We ran HSE06 on the zirconium-zirconium pair (Zr_Al–Zr_Al) in AlN (aluminium nitride) (charge +1, spin 1/2, about Cs symmetry, nucleus: Al with 4 N at 1.85 to 1.90 Å, 3.25 Å from the atom with the most spin) and found that its quadrupole coupling eQVzz/h of ²⁷Al is -3.62 MHz, its field-gradient asymmetry η is 0.32, its net spin on the atom (in its Voronoi cell) is 0.006 electrons, its net s spin on the atom (in its PAW sphere) is 0.001 electrons, its net p spin on the atom (in its PAW sphere) is 0.002 electrons and its net d spin on the atom (in its PAW sphere) is 0.001 electrons.
We ran r²SCAN on HSE06 geometries on sodium replacing aluminum (Na_Al) in corundum (aluminum(III) oxide) (charge -1, spin 1/2, about C1 symmetry, nucleus: Al with 6 O at 1.84 to 2.01 Å, 1.87 Å from the atom with the most spin) and found that its quadrupole coupling eQVzz/h of ²⁷Al is -1.98 MHz and its net spin on the atom (in its Voronoi cell) is -0.005 electrons.